Relaxed structures from a DFT study of an adatom of Br on free-standing monolayer 2H-MoTe2

They can include metastable forms and reference structures, such as a clean host or a free molecule. Learned potentials proposed many of the starting structures, and made any amorphous part.

A slab (BrMo36Te72, charge -1), relaxed in HSE06:
109
Lattice="21.0747 0 0 -10.5374 18.2512 0 0 0 20" pbc="T T F"
Te -0.011 2.022 6.891
Te 3.513 2.021 6.87
Te 7.026 2.024 6.874
Te 10.538 2.024 6.874
Te 14.051 2.021 6.871
Te 17.574 2.022 6.893
Te -1.756 5.055 6.894
Te 1.75 5.074 6.871
Te 5.266 5.068 6.872
Te 8.782 5.068 6.872
Te 12.297 5.068 6.872
Te 15.813 5.074 6.871
Te -3.508 8.11 6.882
Te -0.004 8.109 6.882
Te 3.508 8.114 6.875
Te 7.023 8.113 6.872
Te 10.54 8.113 6.872
Te 14.054 8.114 6.874
Te -5.265 11.155 6.88
Te -1.756 11.154 6.884
Te 1.754 11.155 6.88
Te 5.265 11.156 6.873
Te 8.781 11.157 6.871
Te 12.298 11.156 6.873
Te -7.024 14.2 6.881
Te -3.512 14.195 6.883
Te 0 14.195 6.883
Te 3.513 14.2 6.881
Te 7.019 14.2 6.87
Te 10.544 14.199 6.869
Te -8.794 17.246 6.893
Te -5.272 17.235 6.881
Te -1.756 17.234 6.88
Te 1.76 17.235 6.881
Te 5.282 17.245 6.892
Te 8.782 17.251 6.891
Mo 1.76 3.044 8.647
Mo 15.803 3.044 8.648
Mo 8.782 15.206 8.646
Mo 3.513 0 8.667
Mo 7.025 -0.001 8.664
Mo 10.538 -0.001 8.664
Mo 14.05 -0.001 8.668
Mo 17.572 0.005 8.693
Mo 21.065 0.007 8.692
Mo 5.27 3.04 8.656
Mo 8.782 3.04 8.659
Mo 12.293 3.04 8.657
Mo 19.32 3.03 8.694
Mo -3.512 6.085 8.669
Mo 0 6.084 8.669
Mo 3.511 6.085 8.657
Mo 7.025 6.084 8.657
Mo 10.538 6.084 8.657
Mo 14.052 6.085 8.657
Mo -5.267 9.127 8.665
Mo -1.756 9.128 8.67
Mo 1.755 9.127 8.665
Mo 5.268 9.127 8.659
Mo 8.781 9.126 8.656
Mo 12.295 9.127 8.659
Mo -7.023 12.168 8.664
Mo -3.511 12.168 8.669
Mo 0 12.169 8.669
Mo 3.511 12.168 8.663
Mo 7.023 12.169 8.656
Mo 10.54 12.169 8.656
Mo -8.78 15.209 8.667
Mo -5.266 15.208 8.668
Mo -1.756 15.208 8.669
Mo 1.755 15.209 8.668
Mo 5.268 15.21 8.667
Te 3.507 2.033 10.446
Te 7.023 2.03 10.446
Te 10.54 2.03 10.447
Te 14.056 2.032 10.447
Te 1.757 5.062 10.447
Te 5.267 5.068 10.442
Te 8.781 5.07 10.443
Te 12.296 5.069 10.442
Te 15.805 5.063 10.447
Te 3.513 8.109 10.446
Te 7.025 8.112 10.443
Te 10.537 8.112 10.443
Te 14.05 8.109 10.447
Te 5.271 11.155 10.446
Te 8.781 11.157 10.44
Te 12.291 11.156 10.446
Te 7.033 14.199 10.445
Te 10.531 14.199 10.446
Te 0.015 2.035 10.488
Te 17.549 2.036 10.487
Te -1.756 5.069 10.465
Te -3.513 8.111 10.455
Te 0.001 8.11 10.455
Te -5.27 11.153 10.452
Te -1.756 11.154 10.457
Te 1.758 11.153 10.452
Te -7.026 14.196 10.453
Te -3.512 14.196 10.456
Te 0.001 14.196 10.456
Te 3.515 14.196 10.453
Te -8.782 17.238 10.463
Te -5.27 17.239 10.453
Te -1.756 17.239 10.451
Te 1.757 17.239 10.453
Te 5.27 17.238 10.464
Te 8.782 17.221 10.487
Br 19.32 1.01 13.131

A slab (BrMo36Te72, charge +1), relaxed in rev-vdW-DF2:
109
Lattice="21.2289 0 0 -10.6145 18.3848 0 0 0 20" pbc="T T F"
Te 3.54 2.045 7.124
Te 7.083 2.047 7.086
Te 10.616 2.046 7.092
Te 14.156 2.043 7.134
Te 0.018 2.073 7.063
Te 17.675 2.07 7.071
Te -1.769 5.093 7.136
Te 1.778 5.12 7.086
Te 5.313 5.11 7.087
Te 8.848 5.107 7.104
Te 12.382 5.106 7.094
Te 15.915 5.116 7.093
Te -3.537 8.168 7.092
Te 0 8.17 7.091
Te 3.54 8.171 7.104
Te 7.078 8.167 7.087
Te 10.615 8.165 7.088
Te 14.153 8.167 7.107
Te -5.306 11.233 7.087
Te -1.767 11.234 7.104
Te 1.771 11.236 7.09
Te 5.302 11.223 7.085
Te 8.845 11.234 7.124
Te 12.39 11.22 7.082
Te -7.086 14.306 7.124
Te -3.536 14.299 7.085
Te 0.004 14.3 7.089
Te 3.552 14.308 7.132
Te 7.062 14.272 7.062
Te 10.63 14.271 7.06
Te -8.811 17.366 7.058
Te -5.29 17.366 7.08
Te -1.764 17.366 7.103
Te 1.76 17.366 7.09
Te 5.279 17.366 7.07
Te 8.85 17.364 7.245
Mo 7.072 0.01 8.903
Mo 10.624 0.01 8.909
Mo 0.166 0.095 8.914
Mo 17.536 0.091 8.922
Mo 19.464 2.999 8.918
Mo 1.743 3.095 8.911
Mo 5.33 3.077 8.905
Mo 8.848 3.055 8.907
Mo 12.367 3.075 8.914
Mo 15.952 3.092 8.921
Mo 0.027 6.135 8.911
Mo 3.545 6.118 8.906
Mo 7.07 6.133 8.905
Mo 10.624 6.133 8.908
Mo 14.149 6.117 8.912
Mo 17.666 6.135 8.914
Mo -5.297 9.197 8.907
Mo -1.768 9.179 8.907
Mo 1.761 9.198 8.906
Mo 5.32 9.194 8.906
Mo 8.846 9.17 8.906
Mo 12.373 9.193 8.906
Mo 3.546 12.232 8.909
Mo 14.147 12.231 8.904
Mo -3.548 12.263 8.902
Mo 0.012 12.263 8.905
Mo 7.038 12.268 8.91
Mo 10.655 12.266 8.907
Mo 8.847 15.135 8.914
Mo -5.287 15.34 8.902
Mo -1.767 15.31 8.903
Mo 1.752 15.339 8.911
Mo 5.367 15.352 8.916
Mo 12.33 15.354 8.908
Mo -7.061 18.346 8.906
Mo 3.531 18.346 8.919
Te 8.854 17.362 10.363
Te 3.547 2.046 10.691
Te 7.082 2.045 10.723
Te 10.61 2.045 10.728
Te 14.148 2.045 10.703
Te -1.766 5.099 10.695
Te 1.783 5.124 10.733
Te 5.314 5.109 10.723
Te 8.846 5.107 10.709
Te 12.379 5.11 10.73
Te 15.913 5.125 10.74
Te -3.537 8.175 10.726
Te 0.001 8.174 10.724
Te 3.54 8.172 10.707
Te 7.078 8.166 10.724
Te 10.615 8.167 10.725
Te 14.153 8.173 10.71
Te -5.305 11.236 10.721
Te -1.769 11.237 10.704
Te 1.768 11.235 10.723
Te 5.3 11.218 10.732
Te 8.847 11.229 10.692
Te 12.395 11.219 10.729
Te -7.082 14.304 10.684
Te -3.537 14.299 10.719
Te -0.002 14.298 10.723
Te 3.547 14.303 10.693
Te -5.285 17.363 10.727
Te -1.769 17.363 10.706
Te 1.75 17.363 10.736
Te 0.029 2.082 10.763
Te 17.673 2.082 10.767
Te 7.057 14.259 10.762
Te 10.642 14.259 10.757
Te -8.794 17.363 10.757
Te 5.265 17.361 10.766
Br 8.852 17.361 12.942

A slab (BrMo36Te72, net moment 1 μB), relaxed in rev-vdW-DF2:
109
Lattice="21.2289 0 0 -10.6145 18.3848 0 0 0 20" pbc="T T F"
Te -0.003 2.043 6.88
Te 7.077 2.043 6.884
Te 10.616 2.043 6.874
Te 14.155 2.043 6.875
Te 17.694 2.044 6.886
Te 3.544 2.053 6.869
Te -1.769 5.107 6.881
Te 1.768 5.1 6.892
Te 5.309 5.112 6.875
Te 8.847 5.108 6.874
Te 12.386 5.108 6.878
Te 15.923 5.108 6.877
Te -3.538 8.171 6.884
Te -0.001 8.169 6.881
Te 3.536 8.17 6.879
Te 7.075 8.172 6.879
Te 10.616 8.173 6.875
Te 14.154 8.172 6.877
Te -5.307 11.235 6.881
Te -1.771 11.235 6.881
Te 1.767 11.234 6.883
Te 5.306 11.236 6.878
Te 8.841 11.233 6.873
Te 12.386 11.238 6.886
Te -7.078 14.297 6.88
Te -3.545 14.301 6.892
Te -0.002 14.298 6.879
Te 3.538 14.298 6.878
Te 7.08 14.302 6.888
Te 10.609 14.296 6.874
Te -8.845 17.364 6.924
Te -5.296 17.363 6.87
Te -1.764 17.362 6.875
Te 1.769 17.362 6.879
Te 5.303 17.361 6.873
Te 8.84 17.361 6.874
Mo 3.588 0.029 8.686
Mo 10.614 0.002 8.686
Mo 14.155 0.001 8.685
Mo 21.187 0.014 8.703
Mo 1.771 3.046 8.697
Mo -1.761 3.069 8.695
Mo 5.304 3.076 8.689
Mo 8.851 3.068 8.685
Mo 12.385 3.062 8.685
Mo 15.919 3.068 8.687
Mo -0.006 6.129 8.693
Mo 3.545 6.129 8.691
Mo 7.078 6.127 8.686
Mo 10.614 6.13 8.685
Mo 14.156 6.13 8.687
Mo 17.69 6.125 8.691
Mo -1.767 9.194 8.692
Mo 1.768 9.189 8.691
Mo 5.304 9.194 8.688
Mo 8.847 9.194 8.685
Mo 12.385 9.188 8.688
Mo 15.919 9.194 8.691
Mo -7.068 12.261 8.695
Mo -3.541 12.251 8.693
Mo -0.004 12.257 8.691
Mo 3.539 12.257 8.69
Mo 7.076 12.25 8.689
Mo 10.603 12.255 8.685
Mo -5.322 15.331 8.697
Mo -1.765 15.326 8.691
Mo 1.769 15.317 8.688
Mo 5.302 15.324 8.689
Mo 8.856 15.327 8.695
Mo 12.375 15.278 8.703
Mo -3.53 18.376 8.689
Mo 7.069 18.376 8.685
Te -8.853 17.359 10.415
Te 7.081 2.046 10.491
Te 10.617 2.044 10.497
Te 14.152 2.043 10.497
Te 17.688 2.04 10.494
Te -0.005 2.052 10.52
Te 3.551 2.059 10.513
Te -1.772 5.109 10.506
Te 1.771 5.104 10.496
Te 5.313 5.113 10.503
Te 8.848 5.108 10.497
Te 12.384 5.107 10.493
Te 15.92 5.106 10.501
Te -3.539 8.17 10.499
Te 0 8.171 10.504
Te 3.539 8.171 10.501
Te 7.078 8.172 10.494
Te 10.614 8.171 10.497
Te 14.151 8.17 10.501
Te -5.306 11.231 10.506
Te -1.769 11.235 10.504
Te 1.768 11.235 10.498
Te 5.306 11.235 10.5
Te 8.842 11.231 10.501
Te 12.38 11.234 10.494
Te -7.071 14.291 10.52
Te -3.54 14.302 10.496
Te 0 14.3 10.501
Te 3.537 14.299 10.5
Te 7.076 14.299 10.497
Te 10.602 14.277 10.517
Te -5.287 17.367 10.513
Te -1.761 17.365 10.503
Te 1.77 17.364 10.494
Te 5.302 17.363 10.501
Te 8.82 17.364 10.517
Br -9.651 16.898 13.131

A slab (BrMo36Te72, charge -1), relaxed in rev-vdW-DF2:
109
Lattice="21.2289 0 0 -10.6145 18.3848 0 0 0 20" pbc="T T F"
Te -0.011 2.036 6.87
Te 3.537 2.034 6.851
Te 7.076 2.037 6.854
Te 10.615 2.037 6.854
Te 14.154 2.034 6.85
Te 17.702 2.036 6.87
Te -1.769 5.092 6.873
Te 1.761 5.11 6.85
Te 5.303 5.104 6.851
Te 8.845 5.104 6.851
Te 12.388 5.104 6.851
Te 15.93 5.111 6.85
Te -3.533 8.169 6.863
Te -0.005 8.169 6.863
Te 3.533 8.174 6.854
Te 7.074 8.173 6.851
Te 10.617 8.173 6.851
Te 14.158 8.174 6.854
Te -5.304 11.238 6.862
Te -1.769 11.236 6.866
Te 1.765 11.238 6.862
Te 5.302 11.239 6.854
Te 8.845 11.24 6.851
Te 12.389 11.239 6.855
Te -7.076 14.305 6.864
Te -3.538 14.299 6.866
Te -0.001 14.299 6.866
Te 3.538 14.305 6.864
Te 7.069 14.304 6.851
Te 10.622 14.304 6.851
Te -8.859 17.371 6.874
Te -5.312 17.361 6.864
Te -1.769 17.359 6.863
Te 1.774 17.361 6.864
Te 5.32 17.371 6.873
Te 8.845 17.376 6.87
Mo 1.772 3.066 8.648
Mo 15.919 3.066 8.649
Mo 8.846 15.318 8.649
Mo 3.537 0 8.673
Mo 14.154 -0.001 8.672
Mo 17.702 0.005 8.694
Mo 21.217 0.006 8.694
Mo 5.307 3.06 8.659
Mo 8.845 3.061 8.661
Mo 12.384 3.06 8.659
Mo 19.46 3.052 8.694
Mo -3.537 6.128 8.672
Mo -0.001 6.128 8.672
Mo 3.534 6.13 8.659
Mo 7.075 6.128 8.657
Mo 10.615 6.128 8.657
Mo 14.156 6.13 8.659
Mo -5.305 9.193 8.668
Mo -1.769 9.194 8.674
Mo 1.767 9.193 8.668
Mo 5.305 9.194 8.661
Mo 8.846 9.193 8.657
Mo 12.386 9.194 8.661
Mo -7.074 12.258 8.669
Mo -3.537 12.257 8.675
Mo -0.001 12.257 8.675
Mo 3.536 12.258 8.668
Mo 7.073 12.259 8.659
Mo 10.617 12.259 8.659
Mo -8.845 15.322 8.673
Mo -5.306 15.32 8.675
Mo -1.769 15.319 8.675
Mo 1.767 15.32 8.674
Mo 5.307 15.322 8.673
Mo -3.539 18.383 8.669
Mo 0.001 18.383 8.669
Te 3.53 2.048 10.472
Te 7.074 2.045 10.472
Te 10.617 2.045 10.472
Te 14.16 2.048 10.472
Te 0.012 2.05 10.511
Te 17.678 2.05 10.51
Te -1.769 5.102 10.492
Te 1.769 5.098 10.472
Te 5.304 5.105 10.465
Te 8.845 5.107 10.466
Te 12.386 5.106 10.465
Te 15.921 5.098 10.472
Te -3.538 8.168 10.481
Te 0.001 8.168 10.481
Te 3.538 8.168 10.472
Te 7.077 8.171 10.466
Te 10.614 8.171 10.467
Te 14.153 8.168 10.472
Te -5.309 11.234 10.48
Te -1.769 11.235 10.485
Te 1.771 11.234 10.479
Te 5.31 11.236 10.472
Te 8.845 11.238 10.466
Te 12.381 11.237 10.472
Te -7.079 14.3 10.482
Te -3.538 14.299 10.485
Te 0 14.299 10.485
Te 3.541 14.3 10.481
Te 7.084 14.304 10.472
Te 10.606 14.303 10.473
Te 8.845 17.35 10.511
Te -8.85 17.366 10.492
Te -5.31 17.366 10.482
Te -1.769 17.366 10.48
Te 1.772 17.366 10.481
Te 5.311 17.366 10.492
Br 19.46 1.02 13.15
